- Ga2Al2SbAs3 [R3m], +1.5% biaxial strain in the (11-20) plane: PBEsol (remark: doubtful: the gap is so narrow that the bands may be crossed or inverted) calculated bandgap 0.13 eV
- InAlGa2O6 [R3], +3% uniaxial strain along [1-100], other dimensions held: PBE0@PBE calculated bandgap 4.32 eV